PBE predicts that CuPt-ordered Ga2PAs has a formation energy of -0.4 eV per atom.
PBE predicts that Lu2GeSiO7 (space group Pm) has a formation energy of -2.9 eV per atom.